| Compound | Symmetry | System | Functional | Remark | Result |
|---|---|---|---|---|---|
| Ta | Im-3m | randomly placed Rh atoms on Ta sites, 12.0 per 100 lattice sites | DFT (PBEsol) | - | RMS atomic displacement from lattice sites 0.05 Å; largest eigenvalue of the strain tensor relative to the volume-matched perfect crystal, in any cell, accurate to within 2 points 0.2 % |
| trinickel aluminide (Ni3Al) | Pm-3m | randomly placed Al atoms on Ni sites, 2.9 per 100 lattice sites, i.e. 4% of the Ni sublattice, ferromagnetic initialization | DFT (PBEsol) | - | RMS atomic displacement from lattice sites 0.07 Å; largest eigenvalue of the strain tensor relative to the volume-matched perfect crystal, in any cell, accurate to within 2 points 1.6 % |
| NiAl | Pm-3m | randomly placed V atoms on Al sites, 2.8 per 100 lattice sites, or 6% of the Al sites, begun with parallel moments | DFT (PBEsol) | - | RMS atomic displacement from lattice sites 0.02 Å; largest eigenvalue of the strain tensor relative to the volume-matched perfect crystal, in any cell, accurate to within 2 points 0.3 % |
| elemental ruthenium (Ru) | P6_3/mmc | randomly placed Rh atoms on Ru sites, concentration of 25.0 per 100 host sites | DFT (PBEsol) | - | RMS atomic displacement from lattice sites 0.02 Å; largest eigenvalue of the strain tensor relative to the volume-matched perfect crystal, in any cell, accurate to within 2 points 0.2 % |
| Al | Fm-3m | randomly placed W atoms on Al sites, 12.0 per 100 lattice sites | DFT (PBEsol) | - | RMS atomic displacement from lattice sites 0.10 Å; largest eigenvalue of the strain tensor relative to the volume-matched perfect crystal, in any cell, accurate to within 2 points 0.9 % |
| molybdenum (Mo) | Im-3m | randomly placed Br atoms on Mo sites, concentration of 3.0 per 100 host sites | DFT (PBEsol) | - | RMS atomic displacement from lattice sites 0.03 Å; largest eigenvalue of the strain tensor relative to the volume-matched perfect crystal, in any cell, accurate to within 2 points 0.1 % |
| copper (Cu) | Fm-3m | randomly placed Mo atoms on Cu sites, 12.0 for every 100 sites of the host lattice, starting from ferromagnetic order | DFT (PBEsol) | relaxed without spin | RMS atomic displacement from lattice sites 0.09 Å; largest eigenvalue of the strain tensor relative to the volume-matched perfect crystal, in any cell, accurate to within 2 points 0.6 % |
| metallic rhodium (Rh) | Fm-3m | randomly placed V atoms on Rh sites, concentration of 12.0 per 100 host sites | DFT (PBEsol) | - | RMS atomic displacement from lattice sites 0.05 Å; largest eigenvalue of the strain tensor relative to the volume-matched perfect crystal, in any cell, accurate to within 2 points 0.1 % |
| ZrSi2 | Cmcm | randomly placed Si atoms on Zr sites, 11.8 per 100 lattice sites, or 35% of the Zr sites | DFT (PBEsol) | the lattice partly rebuilt itself on relaxing; not fully relaxed | RMS atomic displacement from lattice sites 0.54 Å; largest eigenvalue of the strain tensor relative to the volume-matched perfect crystal, in any cell, accurate to within 2 points 2.2 % |
| nickel monosilicide (NiSi) | Pnma | randomly placed Sb atoms on Si sites, 24% of Si sites, equivalent to 12.0 per 100 total lattice sites | DFT (PBEsol) | a cell changed shape, which a film might not allow | RMS atomic displacement from lattice sites 0.22 Å; largest eigenvalue of the strain tensor relative to the volume-matched perfect crystal, in any cell, accurate to within 2 points 4.7 % |
| Ni2Al3 | P-3m1 | randomly placed F atoms on Ni sites, 15% of Ni sites, equivalent to 6.0 per 100 total lattice sites | DFT (PBEsol) | many defects may have changed form on relaxing | RMS atomic displacement from lattice sites 0.31 Å; largest eigenvalue of the strain tensor relative to the volume-matched perfect crystal, in any cell, accurate to within 2 points 0.5 % |
| CoAl | Pm-3m | randomly placed interstitial C atoms, 6.1 per 100 lattice sites, begun with parallel moments | DFT (PBEsol) | not fully relaxed | RMS atomic displacement from lattice sites 0.14 Å; largest eigenvalue of the strain tensor relative to the volume-matched perfect crystal, in any cell, accurate to within 2 points 2.4 %; average number of Al neighbors per interstitial atom 3.8; average number of Co neighbors per interstitial atom 2.1 |